First-principles data

| formula | space group | system | theory | remark | result |
|---|---|---|---|---|---|
| bare (1̄11) surface of the monoclinic polymorph of ZrO₂ | - | ordered monolayer of the thiol C4H10S (R-SH → RS* + H*, R = butyl, H* on a surface anion), 4.51 molecules per nm², 2 per cell | rev-vdW-DF2 | protons moved, so the layer isn't quite the equation's product | number of gauche bonds in the tails 0 per cell; mean number of bonds to the surface 1 per molecule; mean bond length from the molecule's S to the surface's Zr 2.72 Å |
| oxygen interstitial in low-density a-InGaZnO₄ with a density of 5.53 g cm⁻³ | - | at a site where it rests at charge 0 as a peroxide ion, with O bonded to Zn at 1.96 Å, In at 2.13 Å, and O bonded to In at 2.18 Å, In at 2.24 Å, In at 2.33 Å | r²SCAN | a learned potential made the glass; not checked against measurements, and a related check on crystals missed; a single hole may be bound too weakly; one site in one model; includes a lasting rearrangement of the glass | effective correlation energy U -0.59 eV |
| a-Ga₂O₃ | - | Ga atom (neighbours O at 1.86, 1.89, 1.93, 1.96 and 2.00 Å; nearest metal Ga at 2.86 Å; 3.91 Å from the defect) at interstitial H (charge +1; as a hydroxyl; nearest metals Ga at 2.2 Å, Ga at 2.3 Å, Ga at 2.6 Å, Ga at 2.9 Å and Ga at 2.9 Å) | r2SCAN ΔSCF | not checked against measurements; a learned potential made the glass; includes a lasting rearrangement of the glass; without the cell's charged background, about 0.2 eV higher per unit of positive charge | core-level Ga 2p binding-energy shift (relative to its element's mean in the defect-free film) -0.15 eV |
| ZrO2/SiO2 on Si(001) | - | O atom (bonded to 3 Zr at 1.95 to 2.26 Å; 0.1 Å into the amorphous SiO2 from the SiO2/ZrO2 interface nearest the channel's lower face) in a stack | HSE06 | one small model of the interface | intrinsic-atomic-orbital (IAO) charge of O (ground state) -0.73 e |
| La3GaBr3 | Pm-3m | r2SCAN structure | LAK | without dispersion, so weakly bound layers or chains may lie too far apart | mean Fermi velocity 5.77 ×10⁵ m/s |
| α-quartz GeO₂ | P3₁21 | interstitial H atom complexed with an interstitial H atom (Hᵢ–Hᵢ), in its lowest form at each charge | HSE06 | the pair may not be bound; not checked against measurements | relaxation volume (charge +2, Fermi level at the valence band top) -3.4 Å³; relaxation volume (charge +2, Fermi level at the conduction band bottom) 14.5 Å³; slope of the formation energy with tensile biaxial strain in the (001) plane (charge +2, Fermi level at the valence band top) 43 meV/%; slope of the formation energy with tensile strain under uniaxial stress along [100] (charge +2, Fermi level at the valence band top, minimum over orientations) 4 meV/%; slope of the formation energy with tensile strain under uniaxial stress along [100] (charge +2, Fermi level at the valence band top, maximum over orientations) 40 meV/% |
| isolated system of one neutral scandium atom and one neutral manganese atom | - | lowest electronic state found, relative to the separate atoms | scalar-relativistic r2SCAN | not checked against measurements | interaction energy (0.2 Å apart) 9886.3 eV; interaction energy (0.25 Å apart) 6143.2 eV; interaction energy (0.3 Å apart) 3956.6 eV; interaction energy (0.35 Å apart) 2645.7 eV; interaction energy (0.4 Å apart) 1843.4 eV; interaction energy (0.45 Å apart) 1335.9 eV |
| gas-phase ion-pair formation e⁻ + Ir(PMe3) → Ir⁻ + PMe3⁺ + e⁻ | - | - | CCSD(T)//ωB97X-D3(BJ) | not checked against measurements | thermochemical threshold energy at 0 K 9.03 eV |